Q: What does HSE06 hybrid DFT give for near-interfacial V_O defect with one H atom added, a-ZrO2 on a-SiO2 (1.2 Å from interface 1 on the amorphous ZrO2 side) (remark: one site in one model; not checked against measurements)?
A: The Eb (positive if bound) vs. interstitial H 4.6 Å into amorphous ZrO2, EF at the conduction band minimum of amorphous ZrO2 is -0.92 eV.